Computed values

| Crystal | Method | Result |
|---|---|---|
| PtCoO₂(0001) [R-3m] on top of In₂Ge₂O₇(010) [C2/m] | r2SCAN+rVV10 | d_min (film–substrate) 2.03 Å; interfacial dipole energy 0.167 eV |
| Pnma PtSi(011) on R-3m RbLaS2(10-14) | r2SCAN+rVV10 | d_min (film–substrate) 2.18 Å; interfacial dipole energy 2.46 eV |
| Be(0001) [P6₃/mmc] on top of SiO₂(101) [P4₁2₁2] | r2SCAN+rVV10 | d_min (film–substrate) 1.64 Å; interfacial dipole energy -1.39 eV |
| Pm-3m LaMg(100) on Cmce LaOS(201) | r2SCAN+rVV10 | d_min (film–substrate) 2.30 Å; interfacial dipole energy -0.0651 eV |
| Fm-3m Cu(100) on P42/mnm SnO2(100) | r2SCAN+rVV10 | d_min (film–substrate) 1.94 Å; interfacial dipole energy -1.50 eV |
| Ta₃B₂(111) [P4/mbm] on top of LaSeF(10-12) [P6₃/mmc], fit 2 | r2SCAN+rVV10 | d_min (film–substrate) 2.23 Å; interfacial dipole energy 1.70 eV |
| WC(10-10) [P-6m2] on top of BaI₂(100) [Pnma] | r2SCAN+rVV10 | d_min (film–substrate) 3.00 Å; interfacial dipole energy -0.105 eV |
| Al(111) [Fm-3m] on top of AlF₃(01-12) [R-3c], fit 4 | r2SCAN+rVV10 | d_min (film–substrate) 1.85 Å; interfacial dipole energy -0.964 eV |
| R-3m KSmS2(10-14) on Fd-3m Si(100) | r2SCAN+rVV10 | d_min (film–substrate) 2.23 Å; interfacial dipole energy -1.35 eV |
| PrHg(110) [Pm-3m] on top of BN(110) [F-43m] | r2SCAN+rVV10 | d_min (film–substrate) 2.47 Å; interfacial dipole energy -1.16 eV |
| 4H SiC(10-10) on top of CaPtO₃(001) [Cmcm] | r2SCAN+rVV10 | d_min (film–substrate) 1.46 Å |
| Ag(111) [Fm-3m] on top of NiPS₃(001) [C2/m] | r2SCAN+rVV10 | d_min (film–substrate) 2.86 Å; interfacial dipole energy -0.292 eV |